Computed values

BuNH2 adsorbed on W(110), with half a layer of O in threefold hollows (2×1), coverage 0.88 per nm², intact / vdW-DF2 / shortest bond from adsorbate N to surface W 2.42 Å